Computed values

[r2SCAN] HfRuPtAl (I-4m2): spectral reflectance R(λ) at 450 nm = 44 %, spectral reflectance R(λ) at 550 nm = 47 %, spectral reflectance R(λ) at 633 nm = 52 %, spectral reflectance R(λ) at 650 nm = 53 %
[r2SCAN] La4Ag3O4S4 (I-42m): spectral reflectance R(λ) at 450 nm = 19 %, spectral reflectance R(λ) at 550 nm = 17 %, spectral reflectance R(λ) at 633 nm = 16 %, spectral reflectance R(λ) at 650 nm = 16 %
[r2SCAN] YRhBi (P-62m): spectral reflectance R(λ) at 450 nm = 48 %, spectral reflectance R(λ) at 550 nm = 43 %, spectral reflectance R(λ) at 633 nm = 44 %, spectral reflectance R(λ) at 650 nm = 45 %
[r2SCAN] LaPd3Ge2 (P6_3/mmc): spectral reflectance R(λ) at 450 nm = 43 %, spectral reflectance R(λ) at 550 nm = 50 %, spectral reflectance R(λ) at 633 nm = 55 %, spectral reflectance R(λ) at 650 nm = 56 %
[r2SCAN] BiIn2MoO8 (Cmmm): spectral reflectance R(λ) at 450 nm = 23 %, spectral reflectance R(λ) at 550 nm = 18 %, spectral reflectance R(λ) at 633 nm = 16 %, spectral reflectance R(λ) at 650 nm = 16 %
[r2SCAN] Sr2MgGa4Sn3 (P-4m2): spectral reflectance R(λ) at 450 nm = 60 %, spectral reflectance R(λ) at 550 nm = 59 %, spectral reflectance R(λ) at 633 nm = 62 %, spectral reflectance R(λ) at 650 nm = 62 %
[r2SCAN] Sc2ZrGa2 (P4/mbm): spectral reflectance R(λ) at 450 nm = 41 %, spectral reflectance R(λ) at 550 nm = 40 %, spectral reflectance R(λ) at 633 nm = 49 %, spectral reflectance R(λ) at 650 nm = 51 %
[r2SCAN] Ba2BiTeO6 (Fm-3m): spectral reflectance R(λ) at 450 nm = 19 %, spectral reflectance R(λ) at 550 nm = 23 %, spectral reflectance R(λ) at 633 nm = 15 %, spectral reflectance R(λ) at 650 nm = 14 %